Simulation summary

La2Ru2Zn (C2/m)
functional: PBEsol
density of states within about 0.4 eV of the Fermi level: 0.735 states/eV per atom

MgYRh (Pnma), substitutional Ag impurity at the Mg site, substitution level 1/8
functional: r²SCAN
density of states within about 0.4 eV of the Fermi level: 0.466 states/eV per atom

YScHf2P4 (P2/m)
functional: r2SCAN+SOC
density of states within about 0.4 eV of the Fermi level: 0.324 states/eV per atom

Sc3Ge4 (Cmcm), neutral Ge on the Sc site (8-fold site), supercell of 42 atoms
functional: HSE06
density of states within about 0.4 eV of the Fermi level: 0.291 states/eV per atom

Y3Si (Pnma), neutral Y vacancy (14-fold site), supercell of 32 atoms
functional: r²SCAN
density of states within about 0.4 eV of the Fermi level: 1.141 states/eV per atom

H2I3 (Fdd2), S substituting for I (site 1 of 2), 1 in 18
functional: HSE06+D3(BJ)
remark: doubtful
density of states within about 0.4 eV of the Fermi level: 0.293 states/eV per atom

Ta3Bi2S6 (P63/mcm), neutral interstitial O, supercell of 44 atoms
functional: PBEsol
density of states within about 0.4 eV of the Fermi level: 0.363 states/eV per atom

Lu4NiGa12 (Im-3m)
functional: PBEsol
remark: doubtful
density of states within about 0.4 eV of the Fermi level: 0.226 states/eV per atom

TiMnPd6 (P4/mmm), neutral Ti vacancy, supercell of 32 atoms
functional: r²SCAN
density of states within about 0.4 eV of the Fermi level: 0.812 states/eV per atom
spin polarisation near the Fermi level: -5.03 %
net spin moment of the cell: 18.98 μB
largest spin moment on one atom: 4.193 μB

Hf2TiMo3N6 (P1), neutral Hf vacancy (site 2 of 2), 36-atom cell
functional: HSE06
density of states within about 0.4 eV of the Fermi level: 0.258 states/eV per atom

NiAg2Cu5 (Cm)
functional: HSE06
density of states within about 0.4 eV of the Fermi level: 0.296 states/eV per atom

ScIn2Hf4N7 (C2/m)
functional: vdW-DF2
density of states within about 0.4 eV of the Fermi level: 0.176 states/eV per atom

TaFePd14 (P4/mmm), neutral Fe-on-Pd antisite (site 4 of 5), 32-atom cell
functional: TM
density of states within about 0.4 eV of the Fermi level: 0.905 states/eV per atom
spin polarisation near the Fermi level: -14.02 %
net spin moment of the cell: 11.98 μB
largest spin moment on one atom: 3.259 μB

Ba2Mg3AlGe4 (P-4m2), substitutional As impurity at the Ge site (site 1 of 3), 12.5% As doping
functional: r²SCAN
density of states within about 0.4 eV of the Fermi level: 0.189 states/eV per atom

Ba4AgZn (P4/mmm), substitutional Pd impurity at the Ag site, 25% Pd doping
functional: r²SCAN
density of states within about 0.4 eV of the Fermi level: 0.968 states/eV per atom

Ba2Pt6SnGe (C2/m)
functional: SCAN
density of states within about 0.4 eV of the Fermi level: 0.310 states/eV per atom

MoPd6Zn (P4/mmm)
functional: AM05
density of states within about 0.4 eV of the Fermi level: 0.635 states/eV per atom

CoPd3Si4 (Pm)
functional: LDA
density of states within about 0.4 eV of the Fermi level: 0.286 states/eV per atom

Mg2ScZrAu2Ag2 (P-4m2), substitutional Na impurity at the Zr site, substitution level 1/4
functional: r²SCAN
density of states within about 0.4 eV of the Fermi level: 0.508 states/eV per atom

SrPtGa3 (I4mm)
functional: r2SCAN+SOC
density of states within about 0.4 eV of the Fermi level: 0.399 states/eV per atom

YbCdGe (P31m)
functional: r²SCAN
density of states within about 0.4 eV of the Fermi level: 0.108 states/eV per atom

tetragonal GeP (I4mm)
functional: PBEsol
density of states within about 0.4 eV of the Fermi level: 0.254 states/eV per atom

Ti6Ru5Ir (Immm)
functional: PBEsol
remark: doubtful: it relaxed to a cell whose proportions differ from the given one's by over 8%
density of states within about 0.4 eV of the Fermi level: 0.484 states/eV per atom

CaMgY2 (P4mm), substitutional W impurity at the Ca site, substitution level 1/8
functional: r2SCAN+SOC
density of states within about 0.4 eV of the Fermi level: 1.147 states/eV per atom